[hybrid DFT (HSE06)] Zn₃Ca₅ (Fmmm, No. 69), nickel-on-zinc substitution (8-fold site), 1 in every 12 substituted (remark: doubtful: it includes the strain energy of another functional's geometry): substitution energy = 0.74 eV
[PET-OMat-S (machine-learned potential)] ZnHg₂Te₃ (P3m1, No. 156), indium-on-mercury substitution (site 1 of 2), 1 in every 8 substituted: substitution energy = -0.32 eV
[hybrid DFT (HSE06)] chalcopyrite CuBSe₂, iron-on-copper substitution, 1 in every 8 substituted (remark: doubtful: it includes the strain energy of another functional's geometry): substitution energy = 0.43 eV
[DFT (r2SCAN)] HfZrTaS6, P substituting for S (next to 1 Hf and 2 Zr) in a sheet, 1 in 18: substitution energy = 1.90 eV
[DFT-PBEsol] Ag₂Au₄Pd₅ (P1̄, No. 2), platinum-on-silver substitution, 1 in every 6 substituted: substitution energy = 0.35 eV
[PBEsol+D3(BJ)] CdBa₂PoO₆ (Fm3̄m, No. 225), fluorine-on-oxygen substitution, 1 in every 24 substituted (remark: doubtful: it includes the strain energy of another functional's geometry): substitution energy = -2.43 eV
[PET-OMat-S+D3(BJ) (machine-learned potential)] nevskite (BiSe) (P-3m1), Ta substituting for Bi (site 1 of 3), 1 in 18: substitution energy = 0.72 eV
[DFT (r2SCAN)] NiMg₂O₄ (Imma, No. 74), platinum-on-nickel substitution, 1 in every 4 substituted: substitution energy = 0.46 eV
[DFT (r2SCAN)] HfZrNb2N4 (P3m1), W substituting for Nb (site 1 of 2), 1 in 8: substitution energy = 2.28 eV
[hybrid DFT (HSE06)] Y₂CS (P6₃/mmc, No. 194), silicon-on-carbon substitution, 1 in every 8 substituted (remark: doubtful: it includes the strain energy of another functional's geometry): substitution energy = 1.07 eV
[MACE-MPA-0 (machine-learned potential)] La2ZnTiO6 (P21/c), Cl substituting for O (site 3 of 3), 1 in 24: substitution energy = 2.81 eV
[vdW-DF-cx] InAgCa₂ (Fm3̄m, No. 225), mercury-on-silver substitution, 1 in every 8 substituted (remark: doubtful: it includes the strain energy of another functional's geometry): substitution energy = -0.69 eV